Simulation summary

Pt3Ni2Cu (space group P4/mmm)
functional: MS0
net magnetic moment μ: 0.49 Bohr magnetons per atom